crystal; symmetry; system; functional; remark; result
F3 Sn1; Fm-3m, No. 225; -; SevenNet-0 (machine-learned potential); -; volume 21.3 Å³/atom
Ba3Au; -; (11-20) film, about 14 Å thick, with Cu for the outermost Au; r²SCAN; -; density of states within about 0.2 eV of the Fermi level 1.327 states/eV per atom
Cr3 Ge2 Mn5 Si2 W4; Fmm2, No. 42; -; PBEsol; -; "density of states within about 0.4 eV of the Fermi level 0.890 states/eV per atom; energy of mixing from W2Mn4GeSi and W2Cr4GeSi in the P4/mmm structure 6.956 meV/atom"
Sb5 Sc1 Se3 Te6; P1, No. 1; neutral Te-on-Sb antisite defect (site 2 of 5), 30-site supercell, all Δμ = 0 relative to the elemental phases; rVV10; -; formation energy 0.94 eV
In3 Se4; C2/m, No. 12; (110) slab, t_film = 3.8 Å; PET-OMat-S (machine-learned potential); -; surface energy 0.13 J/m2
MgTl2SiTe4; I-42m; (100) surface, 4.2 Å film; TM; -; electron affinity 4.25 eV
Nb1 Rh1 Ru1 Sc1; F-43m, No. 216; (110) slab, t_film = 11.2 Å; r2SCAN+D3(BJ)-ATM; -; work function 4.22 eV
HfPtSi2; Pmn21; (010) surface, 5.7 Å film; r2SCAN+rVV10; doubtful; work function 4.66 eV
As2 Au4 Ba1; C2/m, No. 12; -; MACE-MPA-0 (machine-learned potential); -; lowest optical phonon at the zone centre (negative if imaginary) 34.04 cm⁻¹
Mg2Pd9Au; P4/mmm; neutral Au-on-Mg antisite, 24-atom cell, from the pure elements; MS0; doubtful: it includes the strain energy of another functional's geometry; formation energy 1.63 eV
strontium monotelluride (SrTe); P6_3/mmc, No. 194; -; HSE06; -; volume 38.0 Å³/atom
Ag2 Si1 Te3; Cc, No. 9; (010) slab, t_film = 19.9 Å; MS0; -; ionization energy 5.05 eV
ordered Ge0.75Si0.25C; P-6m2, No. 187; neutral vacant Ge site (site 2 of 2), simulation box of 32 atoms; HSE06+D3(BJ); doubtful: the moment doesn't fit the electron count, so bands are partly filled on this k-mesh; "computed widest gap near the Fermi level 0.561 eV; computed gap between filled and empty levels 0.000 eV; net spin moment of the cell 1.5 μB; largest spin moment on one atom 0.382 μB"
ordered Li2TlAlSe2.5S1.5; P1, No. 1; -; r²SCAN; doubtful: it includes the strain energy of another functional's geometry; formation energy -1.06 eV/atom
ordered LiMg0.5Zn0.5N; R3m, No. 160; -; HSE06; -; volume 9.9 Å³/atom
YBi3C6N12; R3; -; PBEsol; -; volume 17.3 Å³/atom